amorphous HfO2 with 6.7 OH per nm², reaction [C5H7O2]* + Hf(OtBu)4 → OtBu* + [C5H7O2]Hf(OtBu)3* (Hf(OtBu)4 = tetrakis(tert-butoxo)hafnium) at a full inhibitor layer of acetylacetone (enol) (bound by Hacac + OH* → C5H7O2* + H2O; 3.3 per nm²), 1.19 nm² cell, gas at 10 Pa
functional: transition-state theory on r²SCAN+rVV10
remark: not checked against measurements; a higher saddle may lie on the way; a product has no bond to the surface, and might desorb; an unconfirmed saddle; crowded by its periodic images; one patch of a glass that a learned potential made; with estimated vibrations
base-10 logarithm of the per-site net rate in s⁻¹ at 150 °C, assuming no competing reactions: -37.4
base-10 logarithm of the per-site net rate in s⁻¹ at 250 °C, assuming no competing reactions: -31.8
base-10 logarithm of the per-site net rate in s⁻¹ at 350 °C, assuming no competing reactions: -28.1

amorphous SiO2 with 4.1 F per nm², reaction F* + HfCp(NMe2)3 → NMe2* + Hf(C5H5)F(NMe2)2 (HfCp(NMe2)3 = (cyclopentadienyl)tris(dimethylamido)hafnium), 1.45 nm² cell, gas at 10 Pa
functional: transition-state theory on optB88-vdW//r²SCAN+rVV10
remark: r2SCAN+rVV10 missed its lab check on sticking probabilities; a higher saddle may lie on the way; a lower path may exist; one patch of a glass that a learned potential made; the slab has a lower form
base-10 logarithm of the per-site net rate in s⁻¹ at 150 °C, assuming no competing reactions: 4.1
base-10 logarithm of the per-site net rate in s⁻¹ at 250 °C, assuming no competing reactions: 4.0
base-10 logarithm of the per-site net rate in s⁻¹ at 350 °C, assuming no competing reactions: 3.1
base-10 logarithm of the per-site net rate in s⁻¹ at 450 °C, assuming no competing reactions: 2.1

hydroxylated monoclinic ZrO2(-111), with 4.5 bridging OH per nm², reaction C5H7O2* + H2 → Hacac + H* at a full inhibitor layer of acetylacetone (enol) (bound by Hacac + OH* → C5H7O2* + H2O; 3.0 per nm²), 1.33 nm² cell, gas at 10 Pa
functional: transition-state theory on ωB97M-V//r²SCAN+rVV10
remark: r2SCAN+rVV10 missed its lab check on layers' densities and losses; the loss may only thin the layer
base-10 logarithm of the per-site net rate in s⁻¹ at 150 °C, assuming no competing reactions: -26.0
base-10 logarithm of the per-site net rate in s⁻¹ at 250 °C, assuming no competing reactions: -19.7
base-10 logarithm of the per-site net rate in s⁻¹ at 350 °C, assuming no competing reactions: -15.8
base-10 logarithm of the per-site net rate in s⁻¹ at 450 °C, assuming no competing reactions: -13.2

non-crystalline Al2O3 with 7.2 surface OH groups per square nanometer, reaction O-H* + MoOF4 → O-MoOF3* + HF at a full inhibitor layer of acetic acid (bound by AcOH + OH* → C2H3O2* + H2O; 5.4 per nm²), less one molecule per cell,, at a gas pressure of 10 Pa, in a 1.11 nm² simulation cell
functional: transition-state theory on HSE06-D3(BJ)//r²SCAN+rVV10
remark: not checked against measurements; one patch of a glass that a learned potential made; the reference layer relaxed to a lower form; the slab has a lower form; with estimated vibrations
base-10 logarithm of the per-site net rate in s⁻¹ at 250 °C, assuming no competing reactions: -7.5
base-10 logarithm of the per-site net rate in s⁻¹ at 400 °C, assuming no competing reactions: -6.1
base-10 logarithm of the per-site net rate in s⁻¹ at 550 °C, assuming no competing reactions: -5.1

clean (100)-oriented TiN surface, reaction [C6H5N]H* + WF6 → [C6H5N]WF5* + HF at a full inhibitor layer of aniline (bound by aniline → C6H6N* + ½ H2; 4.5 per nm²), less one molecule per cell,, at a gas pressure of 10 Pa, in a 1.78 nm² simulation cell
functional: transition-state theory on rev-vdW-DF2//r²SCAN+rVV10
remark: not checked against measurements; from a constrained structure, not a true saddle; the adsorbed precursor is ionized, so this holds only at about one per cell; the top may be a constrained point on the way into the layer; with estimated vibrations
base-10 logarithm of the per-site net rate in s⁻¹ at 250 °C, assuming no competing reactions: -0.7
base-10 logarithm of the per-site net rate in s⁻¹ at 400 °C, assuming no competing reactions: -0.8
base-10 logarithm of the per-site net rate in s⁻¹ at 550 °C, assuming no competing reactions: -0.8

a-Si3N4 with 4.3 NH2/nm² and 4.3 NH/nm², reaction N-H* + Hf(NMe2)4 → N-Hf(NMe2)3* + HNMe2 (Hf(NMe2)4 = tetrakis(dimethylamido)hafnium) at a full inhibitor layer of HCOOH (bound by HCOOH + NH2* → CHO2* + NH3; 4.3 per nm²), less one molecule per cell,, at a gas pressure of 10 Pa, in a 1.16 nm² simulation cell
functional: transition-state theory on optB88-vdW//r²SCAN+rVV10
remark: not checked against measurements; an unconfirmed saddle; its edge-sharing tetrahedra may be unusually reactive; one patch of a glass that a learned potential made; other bonds change too; the separated products may be too high; the slab has a lower form; with estimated vibrations
base-10 logarithm of the per-site net rate in s⁻¹ at 150 °C, assuming no competing reactions: 0.4
base-10 logarithm of the per-site net rate in s⁻¹ at 250 °C, assuming no competing reactions: -0.8
base-10 logarithm of the per-site net rate in s⁻¹ at 350 °C, assuming no competing reactions: -1.6

clean W(110), reaction MoCl5 → MoCl4* + Cl* at a full inhibitor layer of trimethoxy(phenyl)silane (bound by SiPh(OMe)3 → SiC9H13O3* + ½ H2; 1.3 per nm²), less one molecule per cell,, at a gas pressure of 10 Pa, in a 1.48 nm² simulation cell
functional: transition-state theory on r²SCAN+rVV10
remark: not checked against measurements; an unconfirmed saddle; other bonds change too; the product can fall back, so it assumes a further step that takes 1 s; with estimated vibrations
base-10 logarithm of the per-site net rate in s⁻¹ at 250 °C, assuming no competing reactions: 0.2
base-10 logarithm of the per-site net rate in s⁻¹ at 400 °C, assuming no competing reactions: 0.4
base-10 logarithm of the per-site net rate in s⁻¹ at 550 °C, assuming no competing reactions: 0.5

amorphous Si2N2O (1.7 NH2/nm², 3.4 OH/nm², 3.4 NH/nm²), reaction N-H* + MoCl5 → N-MoCl4* + HCl at a full inhibitor layer of (dimethylamino)trimethylsilane (bound by SiMe3(NMe2) + H* → SiC3H9* + C2H7N; 2.5 per nm²), less one molecule per cell,, at a gas pressure of 10 Pa, in a 1.18 nm² simulation cell
functional: transition-state theory on optB88-vdW//r²SCAN+rVV10
remark: not checked against measurements; its edge-sharing tetrahedra may be unusually reactive; one patch of a glass that a learned potential made; the slab has a lower form; with estimated vibrations
base-10 logarithm of the per-site net rate in s⁻¹ at 250 °C, assuming no competing reactions: -3.1
base-10 logarithm of the per-site net rate in s⁻¹ at 400 °C, assuming no competing reactions: -2.8
base-10 logarithm of the per-site net rate in s⁻¹ at 550 °C, assuming no competing reactions: -2.6

clean Mo(110), reaction Mo(cht)(CO)3 → Mo(cht)(CO)2* + CO* (Mo(cht)(CO)3 = tricarbonyl(cycloheptatriene)molybdenum) at a full inhibitor layer of butylphosphonic acid (bound by BuPO3H2 → PC4H10O3* + ½ H2; 5.9 per nm²), less one molecule per cell,, at a gas pressure of 10 Pa, in a 1.54 nm² simulation cell
functional: transition-state theory on optB88-vdW//r²SCAN+rVV10
remark: not checked against measurements; from a constrained structure, not a true saddle; the final products' energy is unknown; the inhibitors move aside, over an unknown barrier; the reference layer relaxed to a lower form; with estimated vibrations
base-10 logarithm of the per-site net rate in s⁻¹ at 150 °C, assuming no competing reactions: -88.1
base-10 logarithm of the per-site net rate in s⁻¹ at 250 °C, assuming no competing reactions: -72.2
base-10 logarithm of the per-site net rate in s⁻¹ at 350 °C, assuming no competing reactions: -61.2

clean Ru(0001), reaction [C2H3O2]* + HfCl4 → Cl* + [C2H3O2]HfCl3* at a full inhibitor layer of acetic acid (bound by AcOH → C2H3O2* + ½ H2; 7.6 per nm²), at a gas pressure of 10 Pa, in a 1.57 nm² simulation cell
functional: transition-state theory on optB88-vdW//r²SCAN+rVV10
remark: not checked against measurements; a chelated product may be lower; a product has no bond to the surface, and might desorb; with estimated vibrations
base-10 logarithm of the per-site net rate in s⁻¹ at 150 °C, assuming no competing reactions: -14.5
base-10 logarithm of the per-site net rate in s⁻¹ at 250 °C, assuming no competing reactions: -11.9
base-10 logarithm of the per-site net rate in s⁻¹ at 350 °C, assuming no competing reactions: -10.1

clean Cu(111), reaction [C5H7O2]* + Ru(tmm)(CO)3 → [C5H7O2]Ru(tmm)(CO)2* + CO (Ru(tmm)(CO)3 = tricarbonyl(trimethylenemethane)ruthenium) at a full inhibitor layer of acetylacetone (enol) (bound by Hacac → C5H7O2* + ½ H2; 2.7 per nm²), at a gas pressure of 10 Pa, in a 1.48 nm² simulation cell
functional: transition-state theory on rev-vdW-DF2//r²SCAN+rVV10
remark: not checked against measurements; from a constrained structure, not a true saddle; the final products' energy is unknown; with estimated vibrations
base-10 logarithm of the per-site net rate in s⁻¹ at 150 °C, assuming no competing reactions: -21.7
base-10 logarithm of the per-site net rate in s⁻¹ at 250 °C, assuming no competing reactions: -17.6
base-10 logarithm of the per-site net rate in s⁻¹ at 350 °C, assuming no competing reactions: -14.8

H-terminated Si0.5Ge0.5(100)-(2×1) (one H per dimer atom), reaction Si-H* + SiH4 → Si-SiH3* + H2, at a gas pressure of 10 Pa, in a 1.22 nm² simulation cell
functional: transition-state theory on rev-vdW-DF2//r²SCAN+rVV10
remark: this method missed its lab check on sticking probabilities; one random arrangement of the alloy; other bonds change too; with estimated vibrations
base-10 logarithm of the per-site net rate in s⁻¹ at 150 °C, assuming no competing reactions: -20.2
base-10 logarithm of the per-site net rate in s⁻¹ at 250 °C, assuming no competing reactions: -15.9
base-10 logarithm of the per-site net rate in s⁻¹ at 350 °C, assuming no competing reactions: -12.9
base-10 logarithm of the per-site net rate in s⁻¹ at 450 °C, assuming no competing reactions: -10.7

non-crystalline TiO2 with 4.1 surface OH groups per square nanometer, reaction Hf(MeCp)2Me2 → Hf(MeCp)2Me* + Me* (Hf(MeCp)2Me2 = dimethylbis(methylcyclopentadienyl)hafnium), at a gas pressure of 10 Pa, in a 1.46 nm² simulation cell
functional: transition-state theory on r²SCAN+rVV10
remark: this method missed its lab check on sticking probabilities; a lower path may exist; one patch of a glass that a learned potential made; the path runs on past a lower product; the product can fall back, so it assumes a further step that takes 1 s; the saddle may be that of another motion; with estimated vibrations
base-10 logarithm of the per-site net rate in s⁻¹ at 150 °C, assuming no competing reactions: -2.8
base-10 logarithm of the per-site net rate in s⁻¹ at 250 °C, assuming no competing reactions: -5.2
base-10 logarithm of the per-site net rate in s⁻¹ at 350 °C, assuming no competing reactions: -6.9
base-10 logarithm of the per-site net rate in s⁻¹ at 450 °C, assuming no competing reactions: -8.1

Si(100)-(2×1), with one H on each dimer atom, carrying the product of MoO2Br2 → MoOBr2(H)* + O* (with what it took from the surface in brackets), reaction MoHOBr2* + H2 → MoH2OBr* + HBr, at a gas pressure of 10 Pa, in a 1.18 nm² simulation cell
functional: transition-state theory on HSE06-D3(BJ)//r²SCAN+rVV10
remark: not checked against measurements
base-10 logarithm of the per-site net rate in s⁻¹ at 150 °C, assuming no competing reactions: -5.9
base-10 logarithm of the per-site net rate in s⁻¹ at 250 °C, assuming no competing reactions: -4.3
base-10 logarithm of the per-site net rate in s⁻¹ at 350 °C, assuming no competing reactions: -3.2
base-10 logarithm of the per-site net rate in s⁻¹ at 450 °C, assuming no competing reactions: -2.4

amorphous WO3 with an OH density of 4.1 nm⁻², as a model of native W oxide, reaction HfCpCl3 → Hf(C5H5)Cl2* + Cl* (HfCpCl3 = trichloro(cyclopentadienyl)hafnium), at a gas pressure of 10 Pa, in a 1.46 nm² simulation cell
functional: transition-state theory on optB88-vdW//r²SCAN+rVV10
remark: r2SCAN+rVV10 missed its lab check on sticking probabilities; one patch of a glass that a learned potential made; the product can fall back, so it assumes a further step that takes 1 s; with estimated vibrations
base-10 logarithm of the per-site net rate in s⁻¹ at 150 °C, assuming no competing reactions: -13.7
base-10 logarithm of the per-site net rate in s⁻¹ at 250 °C, assuming no competing reactions: -13.9
base-10 logarithm of the per-site net rate in s⁻¹ at 350 °C, assuming no competing reactions: -14.2
base-10 logarithm of the per-site net rate in s⁻¹ at 450 °C, assuming no competing reactions: -14.4

non-crystalline Ta2O5 with 4.7 surface OH groups per square nanometer, reaction O-H* + MoCl5 → O-MoCl4* + HCl at a full inhibitor layer of acetic acid (bound by AcOH + OH* → C2H3O2* + H2O; 3.9 per nm²), less one molecule per cell,, at a gas pressure of 10 Pa, in a 1.27 nm² simulation cell
functional: transition-state theory on optB88-vdW//r²SCAN+rVV10
remark: not checked against measurements; one patch of a glass that a learned potential made; the slab has a lower form; with estimated vibrations
base-10 logarithm of the per-site net rate in s⁻¹ at 250 °C, assuming no competing reactions: 3.3
base-10 logarithm of the per-site net rate in s⁻¹ at 400 °C, assuming no competing reactions: 4.0
base-10 logarithm of the per-site net rate in s⁻¹ at 550 °C, assuming no competing reactions: 3.8